SnAs3 in R-3m, No. 166
functional: r2SCAN
nearest neighbours (As–As): 2.46 Å
nearest neighbours (Sn–As): 2.78 Å

Li4CuO3 in Cc, No. 9
functional: r2SCAN shifted to the HSE06 gap
refractive index at long wavelengths: 1.81
electronic permittivity: 3.27
refractive index at 589 nm: 1.88
birefringence at long wavelengths: 0.190
birefringence at 589 nm: 0.248
Abbe number: 14

potassium heptafluoroprotactinate(V) in C2/c, No. 15
functional: r2SCAN
gap slope with pressure: 1.3 meV/GPa
calculated gap slope with log volume: -0.05 eV
calculated least direct gap slope with log volume: -0.07 eV
hydrostatic bulk modulus: 38.2 GPa

K2CuVSe4 in Fddd
functional: r2SCAN+rVV10 shifted to the HSE06 gap
calculated onset above band gap: 0.24 eV
onset of direct absorption at 10 per μm: 2.30 eV
direct absorption at 589 nm: 0.39 per μm
efficiency of an ideal solar cell 0.5 μm thick by direct absorption: 17.2 %

YBC in C2/m, No. 12
functional: r2SCAN
electrons per atom (filled shells, Y 4d): 1.8
electrons per atom (filled shells, B 2p): 2.4
electrons per atom (filled shells, C 2p): 3.3
band centre from the Fermi level (filled shells, C 2p): -3.47 eV

RbK2CrF8 in P2/m, No. 10
functional: r2SCAN+U
mean Bader charge (Rb): 0.94 e
mean Bader charge (K): 0.90 e
mean Bader charge (Cr): 2.32 e
mean Bader charge (F): -0.63 e

CsH4F5 in I41/a
functional: r2SCAN
energy above hull: 0.0 meV/atom
cohesive energy: 3.44 eV/atom
density: 2.49 g/cm³

RaZnPH in P3m1, No. 156
functional: r2SCAN
mean Bader basin volume (Ra): 29.2 Å³
mean Bader basin volume (Zn): 15.3 Å³
mean Bader basin volume (P): 30.5 Å³
mean Bader basin volume (H): 8.2 Å³

Ag2HfAs2O6 in C2/m, No. 12
functional: r2SCAN
electron mass (at 17° from the normal to the bc plane): 0.40 m_e
electron mass (along b): 0.58 m_e
electron mass (at 17° from c): 0.83 m_e

Mg2IrIn3 in P63/mmc, No. 194
functional: r2SCAN
quadrupole coupling size (In): 248 MHz
highest NQR line (In): 38.8 MHz

Sc6RuRh in I4/mmm, No. 139, recoil-free γ-ray resonance absorption by ruthenium-99
functional: r2SCAN
isomer shift against Ru metal (Ru): -0.06 mm/s
quadrupole coupling (Ru): 0.03 mm/s
field gradient Vzz (Ru): 0.34 ×10²¹ V/m²
field gradient's asymmetry (Ru): 0.00

Tl2Hg3Br8 in C2/m, No. 12
functional: r2SCAN+rVV10
field gradient Vzz (Tl): -1.99 ×10²¹ V/m²
field gradient's asymmetry (Tl): 0.86

Ag3P11 in Cm
functional: HSE06
calculated band gap: 1.44 eV

Gd3In5O12 in Ia-3d, No. 230
functional: r2SCAN
mean Bader charge (Gd): 2.22 e
mean Bader charge (In): 1.87 e
mean Bader charge (O): -1.33 e

AgFeSi2O6 in C2/c, No. 15
functional: r2SCAN+U
nearest neighbours (Si–O): 1.61 Å
nearest neighbours (Fe–O): 1.95 Å
nearest neighbours (Ag–O): 2.47 Å

tin selenide in Fmm2, No. 42
functional: r2SCAN+rVV10
states at the Fermi level: 0.044 per eV per atom

zincblende copper(I) chloride in F-43m, No. 216
functional: HSE06
calculated least direct gap: 2.41 eV
calculated band gap with spin-orbit coupling: 2.34 eV
observed: band gap = 3.4 eV, band gap = 3.4 eV (0 K)

potassium zinc phosphate in Pna21, No. 33
functional: r2SCAN with spin–orbit coupling
valence spin splitting: 0.00 meV
conduction spin splitting: 0.00 meV

Hf3Co7Ni2 in R-3m, No. 166
functional: r2SCAN
magnetisation: 0.65 T
spin polarisation at Fermi level: -22 %

La2I5Cl in Pm
functional: HSE06
calculated band gap: 3.28 eV

Mg3Zn7Al2 in R-3m, No. 166
functional: r2SCAN
plasma frequency: 5.88 eV
rms Fermi velocity: 9.47 ×10⁵ m/s
resistivity times mean free path: 14.4 ×10⁻¹⁶ Ω m²
lowest plasma frequency: 5.57 eV
highest plasma frequency: 6.03 eV
resistivity times mean free path along best axis: 14.1 ×10⁻¹⁶ Ω m²

Ca6Ag16P in Im-3m, No. 229
functional: r2SCAN
electrons per atom (filled shells, Ag 4d): 9.9
band centre from the Fermi level (filled shells, Ag 4d): -4.97 eV
electrons per atom (filled shells, P 3p): 5.0
band centre from the Fermi level (filled shells, P 3p): -2.55 eV

KMn(CN)3 in P21/c, No. 14
functional: r2SCAN
mean electron effective mass: 2.00 m_e

Ca2NiZn7 in P-4m2
functional: r2SCAN
interband ε2 (0.5 eV): 147
interband ε2 (0.75 eV): 56
interband ε2 (1 eV): 32
interband ε2 (1.25 eV): 22
interband ε2 (1.5 eV): 17
interband ε2 (2 eV): 11

BaPb2SnS4 in Imma, No. 74
functional: r2SCAN+rVV10
volume: 27.4 Å³/atom

B2 YbAu
functional: r2SCAN
states at Fermi level with spin-orbit coupling: 1.90 per eV per atom

NaInSeS in I212121, No. 24
functional: r2SCAN+rVV10
band centre from the valence band top (filled shells, S 3p): -1.65 eV

CmAtO5 in C2/c, No. 15
functional: r2SCAN
plasma frequency: 0.53 eV
rms Fermi velocity: 2.28 ×10⁵ m/s
resistivity times mean free path: 602 ×10⁻¹⁶ Ω m²
lowest plasma frequency: 0.18 eV
highest plasma frequency: 0.87 eV
resistivity times mean free path along best axis: 253 ×10⁻¹⁶ Ω m²

YFe2As2 in I4/mmm, No. 139
functional: r2SCAN
electrons per atom (filled shells, Y 4d): 2.1
electrons per atom (filled shells, Fe 3d): 6.7
band centre from the Fermi level (filled shells, Fe 3d): -3.13 eV
electrons per atom (filled shells, As 4s): 1.6
band centre from the Fermi level (filled shells, As 4s): -11.92 eV
electrons per atom (filled shells, As 4p): 4.0

FeNiAs4 in P2/m, No. 10
functional: r2SCAN
field gradient Vzz (Fe): 7.29 ×10²¹ V/m²
field gradient's asymmetry (Fe): 0.86
field gradient Vzz (Ni): -2.32 ×10²¹ V/m²
field gradient's asymmetry (Ni): 0.72
quadrupole coupling size (Ni): 9.09 MHz
highest NQR line (Ni): 4.92 MHz

MoFe2 Laves phase
functional: r2SCAN
reflectance (450 nm): 62 %
reflectance (550 nm): 61 %
reflectance (633 nm): 62 %
reflectance (650 nm): 62 %

BaMgPd in Pnma
functional: r2SCAN
nearest neighbours (Mg–Pd): 2.75 Å
nearest neighbours (Ba–Pd): 3.32 Å